First-principles data

According to DFT (r2SCAN), Cu2AcGeSi [I4mm, tetragonal] has an energy of formation of -0.5 eV/atom. At the r2SCAN+rVV10 level, Hg7InS6Cl5 [P-1] shows an energy of formation of -0.6 eV/atom.